DFT results

At the DFT-PBEsol level, GaSbZr6 in Pm-3, No. 200 (with the lattice vectors of Ta6GaSb) shows a density of states within about 0.2 eV of the Fermi level of 1.233 states/eV per atom.

According to DFT-PBEsol, ScHfN in P3m1 has a density of states within about 0.2 eV of the Fermi level of 0.689 states/eV per atom, a mean Fermi velocity of 2.711 10⁵ m/s, a shear modulus (Hill average) of 40.42 GPa, a Young's modulus (Hill average) of 110.1 GPa, an elastic constant C11 of 290.5 GPa and an elastic constant C12 of 49.00 GPa.

At the DFT-PBEsol level, RhGa in Pm-3m (on the lattice of CoGa) shows a density of states within about 0.2 eV of the Fermi level of 0.310 states/eV per atom, a mean Fermi velocity of 5.756 10⁵ m/s, a Drude plasma energy (mean over directions) of 5.846 eV and a resistivity times mean free path, ρλ (mean over directions) of 12.86 10⁻¹⁶ Ω m².

At the r²SCAN+SOC level, Ba2NbO6Zr in Fm-3m, No. 225 (at a pressure of 6 GPa) shows a density of states within about 0.2 eV of the Fermi level of 0.209 states/eV per atom.

According to r²SCAN+SOC, TaTiW2 in P2/m, No. 10 has a density of states within about 0.2 eV of the Fermi level of 1.042 states/eV per atom and a mean Fermi velocity of 3.863 10⁵ m/s.

At the DFT (LDA) level, CsCl-type CdSr shows a density of states within about 0.2 eV of the Fermi level of 0.661 states/eV per atom and a mean Fermi velocity of 5.826 10⁵ m/s.

At the HISS level, MgSr2Zn in Fm-3m, No. 225 shows a density of states within about 0.2 eV of the Fermi level of 0.679 states/eV per atom, a mean Fermi velocity of 6.328 10⁵ m/s, a shear modulus (Hill average) of 13.98 GPa, a Young's modulus (Hill average) of 34.24 GPa, an elastic constant C11 of 33.57 GPa and an elastic constant C12 of 14.30 GPa.

According to WC, LiGaTe2 in P3m1 has a density of states within about 0.2 eV of the Fermi level of 0.261 states/eV per atom and a mean Fermi velocity of 3.697 10⁵ m/s.

According to DFT-r2SCAN, CaTi2Cu3 in P4/mmm has a density of states within about 0.2 eV of the Fermi level of 0.720 states/eV per atom, a spin polarisation near the Fermi level of 10.83 % and a largest spin moment on one atom of 0.656 μB.

At the DFT-PBEsol level, CdPbSe3Sn in P3m1, No. 156 (with the lattice vectors of PbCdSnS3) shows a density of states within about 0.2 eV of the Fermi level of 0.034 states/eV per atom.

At the DFT-r2SCAN level, NbScV4 in F-43m, No. 216 (remark: doubtful: the average over energy may be far from the value at the Fermi level itself, and can even change the other way) shows a density of states within about 0.2 eV of the Fermi level of 2.161 states/eV per atom.

According to DFT-r2SCAN, MoTiV2 in Fm-3m, No. 225 (with the lattice vectors of TiNb2Mo) (remark: doubtful) has a density of states within about 0.2 eV of the Fermi level of 0.718 states/eV per atom, a mean Fermi velocity of 3.717 10⁵ m/s, a spin polarisation near the Fermi level of -35.18 % and a largest spin moment on one atom of 1.835 μB.